Calculated properties

SrCuNiF6 [#5], F_{i}^0 center, periodic cell with 27 atoms by r²SCAN => net spin moment of the cell 10 μB, largest spin moment on one atom 1.884 μB